amorphous Ga-Zn oxide (Ga:Zn = 1:5), O atom (bonded to 2 Ga and 1 Zn; 3.26 Å from the defect) at interstitial H (charge -1; as H on metal; nearest metals Zn at 1.6 Å, Zn at 1.7 Å, Zn at 2.8 Å, Zn at 3.1 Å and Zn at 3.2 Å); HSE06 on r2SCAN geometries (remark: such values missed their lab check; a learned potential made the glass; usually not the lowest form at this charge; includes a lasting rearrangement of the glass; the sign means little, as η is near 1); ¹⁷O quadrupolar coupling constant C_Q 4.89 MHz
vapor-phase ligand metathesis of BHCl2 with SiH4 giving BH2Cl and SiH3Cl; PBE0-D3(BJ)//ωB97X-D3(BJ) (remark: not checked against measurements); enthalpy change from reactants to products at 298 K 6.2 kJ/mol
HfZrO4 (space group Pc), Al on Zr's site next to W on Hf's site, an ordered alloy, in its lowest form at each charge; DFT (r2SCAN) (remark: the supercell may bias an open shell's anisotropy; not checked against measurements); lowest principal elastic dipole moment at charge -1 and EF = Ev (positive sign: defect expands the lattice) -11.9 eV; middle of the three eigenvalues of the elastic dipole P, charge state q = -1, Fermi level pinned at the VBM, P > 0 for expansion -9.2 eV; P1 in the -1 charge state for EF = Ev (elastic dipole principal values ordered P1 ≥ P2 ≥ P3, positive for dilatation of the crystal) 1.7 eV
polar orthorhombic HfO2 (space group Pca2_1, orthorhombic), pair made of aluminum incorporated on the hafnium sublattice and yttrium incorporated on the hafnium sublattice (Al_Hf–Y_Hf), charge -1, spin 1/2, about C1 symmetry, nucleus: Hf with 7 O at 2.06 to 2.22 Å, 3.58 Å from the atom with the most spin; r2SCAN on HSE06 geometries (remark: this charge is never the stable one; the electron may be partly the host's own); net unpaired spin inside the atomic Voronoi polyhedron -0.002 electrons